compound, space group, case, functional, remark, result
ordered Ba0.5Sr0.5Te, "P4/mmm, #123", -, TPSSh, -, atomic volume 41.0 Å3/atom
In2B2N3P, "R3m, #160", -, r2SCAN+rVV10, -, lattice parameter along the a axis 2.871 angstrom; unit cell dimension c 39.56 angstrom; theoretical density 5.721 g/cm3; ⟨dNN⟩ 1.810 angstrom
BiAuSr, "I41md, #109", -, HSE06 hybrid DFT, doubtful: it includes the strain energy of another functional's geometry, formation energy per atom -0.73 eV atom⁻¹
1T-tin diselenide, -, -0.75% (10-10) biaxial strain, CHGNet 0.3.0+D3(BJ) (machine-learned potential), -, strain energy Es 0.204 meV atom⁻¹; mean biaxial stress (tension positive) -0.176 GPa
ordered Cd0.5Hg0.5Te, "P4/mmm, #123", -, MACE-MPA-0 (machine-learned potential), -, C44 13.60 GPa; Poisson's ratio (Voigt–Reuss–Hill average) 0.334; longitudinal wave speed cL in a polycrystal 2.817 km/s; shear sound speed (polycrystalline) 1.408 km/s; Debye temperature from elastic constants 152.3 K
Al2In2P3Sb, "R3m, #160", -, r2SCAN meta-GGA, doubtful: the gap is so narrow that the bands may be crossed or inverted, computed band gap 0.06 eV
Ga3La5, "P63/mcm, #193", -, r2SCAN meta-GGA, -, DOS within ~0.4 eV of EF 1.022 states/eV per atom
IrY3, "Cmcm, #63", -, r2SCAN meta-GGA, -, theoretical density 7.006 g/cm3; ⟨dNN⟩ 2.872 angstrom; lattice parameter along the a axis 3.899 angstrom; lattice constant b 12.22 angstrom; unit cell dimension c 9.128 angstrom; mean distance between the iridium site and the 6 closest atoms 2.884 angstrom